Calculated properties

Calculations on NbMo$_3$O$_8$ [#12] with DFT-PBE (remark: doubtful: it includes the strain energy of another functional's geometry) yield a formation energy of -2.02 eV/atom. With DFT-r2SCAN, we obtain for Al$_2$GaN$_2$As [#156] (remark: doubtful: it includes the strain energy of another functional's geometry) a formation energy of -0.70 eV/atom.